Calculated properties

- Si3Ge5 (space group Cm), +1.5% (001) biaxial strain, out-of-plane dimension fixed: MS2 calculated E_gap 0.5 eV
- HfZrTi2S8 (space group P3m1), (0001) in-plane biaxial strain of +3%: LDA calculated E_gap 0.0 eV
- GeSiC2 (space group P63mc), keeping the SnSiC2 lattice: GW (G₀W₀@PBE) calculated E_gap 2.7 eV
- WMoO6 (space group P21), applied [100]–[010] shear of +3.38%: HSE06@PBE calculated E_gap 2.9 eV
- ScInSiGeO7 (space group P1): r2SCANh calculated E_gap 4.9 eV
- Pb2Sn4Se3Te3 (space group P2/m), -3.6% (001) biaxial strain, out-of-plane dimension fixed: GGA-PBEsol calculated E_gap 0.0 eV
- Ba3SiSe (space group Pm-3m): HSE calculated E_gap 0.0 eV
- LaRhPb3 (space group I4mm): WC calculated E_gap 0.0 eV
- IrHf2NbO8 (space group Cmm2): GGA-PBEsol calculated E_gap 0.4 eV
- ScAlO3 (space group R32), +1% uniaxial strain along [0001]: GGA-PBEsol calculated E_gap 4.4 eV
- Ca3SbN (space group Pm-3m), +2% strain applied along the [110] axis: GGA-PBE calculated E_gap 0.4 eV
- InI, sheet, -0.5% uniaxial strain in its plane, at right angles to a shortest lattice vector: HSE calculated E_gap 2.8 eV
- Mo4S7Se (space group Pm): HSE06@PBE calculated E_gap 1.2 eV
- anatase TiO2: GLLB-SC calculated E_gap 4.3 eV; vs observed: band gap 3.3 eV (anatase, approximate value)
- rutile HfO2, (001) in-plane biaxial strain of -1%: GGA-PBE calculated E_gap 4.0 eV; vs observed: unstrained HfO2 (amorphous): band gap 5.7 eV (electron energy loss spectroscopy)
- Ru4Ir3 (space group P3m1), pressurized to 6 GPa: GGA-PBEsol calculated E_gap 0.0 eV